Calculations on K₂MnGeF₆ (R3̄, #148) with PBEsol yield a conduction-band effective mass of 1.70 m_0.
Calculations on ordered Mg₀.₅Hg₀.₂₅Zn₀.₂₅Se (I4̄, #82) with PBEsol yield an atomic volume of 25.8 A^3/atom.
With MACE-MPA-0 (machine-learned potential), we obtain for FeCo₂B (Pnma, #62) a formation enthalpy of -0.22 eV per atom.
With PBEsol+DMFT, we obtain for MnFeNi₂ (R3m, #160) a maximum long-time d-shell magnetic moment in the paramagnetic phase of 0.648 μ_B, a maximum instantaneous local moment of a d shell of 2.183 μ_B and a quasiparticle mass enhancement of 1.786.
With HISS, we obtain for a (110)-cut slab of Ir₄Rh₄Ni (about 11 Å thick, orientation given in the ordered crystal's axes, with platinum in place of the outermost iridium) a computed electronic band gap of 0.00 eV.
With PBEsol, we obtain for NiCdF₆ (R3̄, #148) a strong optical absorption onset E_onset at 10 μm⁻¹ of 1.653 eV, a 193 nm refractive index of 1.145 and an imaginary refractive index (193 nm) of 0.376.
With HSE06, we obtain for Zn substituting for Ga in GaNbO₄ (I4̄, #82) (1-in-4 replacement) a computed largest E_g near the Fermi energy of 5.929 eV, a computed gap between the highest occupied and lowest unoccupied levels of 0.334 eV, a total magnetization of the cell of 1 μ_B and a largest single-site spin moment (m_max) of 0.154 μ_B.
With v2-sregTM, we obtain for Al substituting for Pb (site 1 of 3) in SrPb3Ti4O12 (Amm2) (1 in 6) (remark: doubtful: the moment doesn't fit the electron count, so bands are partly filled on this k-mesh) a total magnetization of the cell of 0.785 μ_B and a largest single-site spin moment (m_max) of 0.188 μ_B.